First-principles data

Si–Si bond cleavage in the silicon cluster model Si(SiH$_{3}$)$_{2}$(OH)-SiH$_{3}$ by HF$_{2}$⁻ in the presence of NH$_{4}$⁺ in aqueous solution, extra explicit H2O: 3, etchant: 1 mol/L, preassociated, mechanism: associative, path: alternative to lowest found by ωB97M-V/SMD//B3LYP-D4 (remark: this method missed its lab check; rough, as a constrained structure stands in for a saddle) => maximum Gibbs energy rise from the reactants or any minimum to a later transition state at 25 °C 88.1 kJ mol⁻¹
the aqueous cleavage of the Si-O bond of Si(OSiH3)3-OH (a cluster model of SiO2) by H2PO4⁻, 3 further explicit waters, etchant at 1 mol/L, associative path by r2SCAN-D4/SMD//B3LYP-D4 (remark: this method missed its lab check) => maximum Gibbs energy rise from the reactants or any minimum to a later transition state at 25 °C 46.6 kJ mol⁻¹, log10 of the reaction rate per bond in 1/s from the Eyring equation at 25 °C with 1 M etchant 4.6
the aqueous cleavage of the Si-C bond of Si(OH)3-CH2SiH3 (a cluster model of SiC or SiCO) by OH⁻, 6 further explicit waters, etchant at 1 mol/L, associative path by r2SCAN-D4/SMD//B3LYP-D4 (remark: this method missed its lab check; B3LYP-D4 and ωB97M-V disagree, so the saddle may be misplaced) => maximum Gibbs energy rise from the reactants or any minimum to a later transition state at 25 °C 114.0 kJ mol⁻¹, log10 of the reaction rate per bond in 1/s from the Eyring equation at 25 °C with 1 M etchant -7.2
the aqueous cleavage of the Si-O bond of Si(OH)3-OGe(OH)3 (a cluster model of SiGe's oxide) by water, 3 further explicit waters, in pure water, associative path by ωB97M-V/SMD//B3LYP-D4 (remark: this method missed its lab check) => maximum Gibbs energy rise from the reactants or any minimum to a later transition state at 25 °C 79.6 kJ mol⁻¹, common logarithm of the transition-state theory (TST) rate per bond per second in pure water at 25 °C -1.2
Si–N bond cleavage in the silicon nitride cluster model Si(OH)$_{3}$-NHSiH$_{3}$ by F⁻ with NH$_{4}$⁺ in aqueous solution, reactants plus 3 explicit H2O, preformed etchant complex conc. 1 M, associative mechanism by ωB97M-V/SMD//B3LYP-D4 (remark: this method missed its lab check; ωB97M-V's Si-N barriers are far below those from measured etch rates) => maximum Gibbs energy rise from the reactants or any minimum to a later transition state at 25 °C 38.5 kJ mol⁻¹, common logarithm of the transition-state theory (TST) rate per bond per second with 1 molar pre-associated etchant at 25 °C 6.0
the aqueous cleavage of the Si-C bond of Si(OH)3-CH2Cl (a cluster model of a low-k film, as made or after a plasma) by water, 3 further explicit waters, in pure water, an alternative to the lowest path found, associative path by r2SCAN-D4/SMD//B3LYP-D4 (remark: this method missed its lab check) => maximum Gibbs energy rise from the reactants or any minimum to a later transition state at 25 °C 157.8 kJ mol⁻¹
Si–Cl hydrolysis of SiCl$_{2}$(OH)-Cl (aqueous, HF-assisted), explicit solvation by 3 further H2O, 1 mol dm⁻³ etchant, associative mechanism as an alternative to the lowest route found by ωB97M-V/C-PCM//B3LYP-D4 (remark: this method missed its lab check) => maximum Gibbs energy rise from the reactants or any minimum to a later transition state at 25 °C 54.8 kJ mol⁻¹
Si–O bond-breaking reaction in NH$_{3}$-assisted aqueous hydrolysis of a low-k organosilicate, modeled by the Si(OSiH$_{3}$)$_{2}$(CH$_{3}$)-OSiH$_{3}$ cluster, 3 extra explicit H2O, [etchant] = 1 M, associative pathway by r2SCAN-D4/SMD//B3LYP-D4 (remark: this method missed its lab check) => maximum Gibbs energy rise from the reactants or any minimum to a later transition state at 25 °C 66.9 kJ mol⁻¹, log10 of the reaction rate per bond in 1/s from the Eyring equation at 25 °C with 1 M etchant 1.1
aqueous-phase H$_{2}$O$_{2}$ oxidation of the SiH(SiH$_{3}$)F-SiH$_{3}$ cluster model of Si at its Si-Si bond, stepwise oxidative pathway, 1 M etchant, 3 added explicit waters by PBE0-D3(BJ)/SMD//B3LYP-D4 (remark: this method missed its lab check) => maximum Gibbs energy rise from the reactants or any minimum to a later transition state at 25 °C 63.1 kJ mol⁻¹, log10 of the reaction rate per bond in 1/s from the Eyring equation at 25 °C with 1 M etchant 1.7
the aqueous cleavage of the Si-Ge bond of SiH(SiH3)2-GeH3 (a cluster model of SiGe) by HF2⁻, 3 further explicit waters, etchant at 1 mol/L, associative path by LC-ωPBE-D3(BJ)/SMD//B3LYP-D4 (remark: this method missed its lab check; a lower path may exist; ωB97M-V's barriers for Ge and SiGe are far above those from measured etch rates) => maximum Gibbs energy rise from the reactants or any minimum to a later transition state at 25 °C 128.2 kJ mol⁻¹, log10 of the reaction rate per bond in 1/s from the Eyring equation at 25 °C with 1 M etchant -9.7
the aqueous cleavage of the Ga-O bond of Ga(OH)F(H2O)-OGa(OH)2(H2O) (a cluster model of Ga2O3) by HF, 3 further explicit waters, etchant at 1 mol/L, a path on which the metal first binds the new group by PBE0-D3(BJ)/SMD//B3LYP-D4 (remark: this method missed its lab check; the metal has fewer neighbors than in many solids, so may react far more easily than its film; the metal may hold too few waters; ωB97M-V's barriers on metals are below measured ones; forms with a further bridge, which can be much lower, were left out) => maximum Gibbs energy rise from the reactants or any minimum to a later transition state at 25 °C 33.3 kJ mol⁻¹, log10 of the reaction rate per bond in 1/s from the Eyring equation at 25 °C with 1 M etchant 7.0
Si nitride Si-N bond cleavage by HF + H$_{3}$O⁺ (SiF$_{3}$-NH$_{2}$ cluster, water as solvent), reactants plus 3 explicit H2O, preformed etchant complex conc. 1 M, associative mechanism by PBE0-D3(BJ)/SMD//B3LYP-D4 (remark: this method missed its lab check; ωB97M-V's Si-N barriers are far below those from measured etch rates) => maximum Gibbs energy rise from the reactants or any minimum to a later transition state at 25 °C 75.6 kJ mol⁻¹, common logarithm of the transition-state theory (TST) rate per bond per second with 1 molar pre-associated etchant at 25 °C -0.5
aqueous-phase scission of the silicon–oxygen bond in SiF$_{3}$-OSi(OH)F$_{2}$ (a molecular model for SiO$_{2}$) by H$_{3}$PO$_{4}$, explicit solvation by 3 further H2O, 1 mol dm⁻³ etchant, associative mechanism as an alternative to the lowest route found by LC-ωPBE-D3(BJ)/SMD//B3LYP-D4 (remark: this method missed its lab check; the vibrations don't confirm a saddle) => maximum Gibbs energy rise from the reactants or any minimum to a later transition state at 25 °C 64.8 kJ mol⁻¹
aqueous cleavage of the Si-F bond of Si(SiH3)3-F (a cluster model of silicon after a halogen's etch) by HO2⁻ (keeping its O-O bond), explicit solvation by 3 further H2O, 1 mol dm⁻³ etchant, associative mechanism as an alternative to the lowest route found by ωB97M-V/C-PCM//B3LYP-D4 (remark: this method missed its lab check; rough, as a constrained structure stands in for a saddle) => maximum Gibbs energy rise from the reactants or any minimum to a later transition state at 25 °C 51.8 kJ mol⁻¹
aqueous cleavage of the Si-O bond of Si(CH3)3-OSi(OH)3 (a cluster model of a silylated oxide or low-k film) by F⁻ with NH4⁺, reactants plus 3 explicit H2O, preformed etchant complex conc. 1 M, associative mechanism by ωB97M-V/C-PCM//B3LYP-D4 (remark: this method missed its lab check) => maximum Gibbs energy rise from the reactants or any minimum to a later transition state at 25 °C 89.2 kJ mol⁻¹, common logarithm of the transition-state theory (TST) rate per bond per second with 1 molar pre-associated etchant at 25 °C -2.8
F⁻-mediated splitting of Ge(SiH$_{3}$)(OH)$_{2}$-SiH$_{3}$ (SiGe model cluster) at its Ge–Si bond under aqueous conditions, explicit solvation by 2 further H2O, 1 mol dm⁻³ etchant, direct mechanism involving no adduct, as an alternative to the lowest route found by ωB97M-V/C-PCM//B3LYP-D4 (remark: this method missed its lab check; rough, as a constrained structure stands in for a saddle; ωB97M-V's barriers for Ge and SiGe are far above those from measured etch rates) => maximum Gibbs energy rise from the reactants or any minimum to a later transition state at 25 °C 98.5 kJ mol⁻¹